| formula | space group | system | functional | work function [eV] |
|---|---|---|---|---|
| SrAuIn(100) surface | Pnma, #62 | - | r2SCAN+rVV10 | 2.63 |
| K2Ba2Ta3O10 | I4/mmm | (001) surface | DFT-r2SCAN | 2.15 |
| SnP(110) surface | I4mm, #107 | - | DFT-r2SCAN | 4.29 |
| RhPtGe(112) surface | Pnma, #62 | - | DFT-r2SCAN | 4.89 |
| CaNiH3(110) surface | Pm-3m, #221 | no spin | r2SCAN+rVV10 | 3.45 |
| NiS2 | Fd-3m | (110) surface, no spin | r2SCAN+rVV10 | 5.02 |
| NiTi2Te4 | C2/m | (001) surface | r2SCAN+rVV10 | 4.64 |
| BaAu | Pm-3m | (211) surface | DFT-PBE | 2.42 |
| LaThIr2(001) surface | Pmmn, #59 | - | DFT-PBE | 2.48 |
| AuCu3-type YPt3(111) surface | - | - | DFT-PBE | 4.37 |
| CePa3 | Pm-3m | (111) surface | DFT-PBE | 3.22 |
| NaBaPt | F-43m | (110) surface | DFT-PBE | 2.60 |
| CsCl-type PdCu(210) surface | - | - | DFT-r2SCAN | 4.80 |
| Sr2IrB(10-10) surface | P-3m1, #164 | - | DFT-r2SCAN | 2.01 |
| LaPdP(10-12) surface | P63/mmc, #194 | - | DFT-r2SCAN | 2.99 |
| LiBaPt | P4/nmm | (001) surface | DFT-r2SCAN | 2.19 |
| RbSrPd4(110) surface | F-43m, #216 | - | DFT-r2SCAN | 2.73 |
| potarite (PdHg) | P4/mmm, #123 | (001) slab | DFT-r2SCAN | 4.16 |
| Sc3AgN | Pm-3m | (110) surface | DFT-r2SCAN | 2.83 |
| AcSi2(11-20) surface | P6/mmm, #191 | - | DFT-PBE | 3.30 |
| Heusler ScCu2Al(110) surface | - | - | r2SCAN+rVV10 | 3.91 |
| CaPdH2(110) surface | P4/mmm, #123 | - | DFT-r2SCAN | 3.83 |
| PdHg2(100) surface | P4/mmm, #123 | - | DFT-r2SCAN | 4.22 |
| Zr2ReNi(111) surface | Fm-3m, #225 | - | r2SCAN+rVV10 | 3.54 |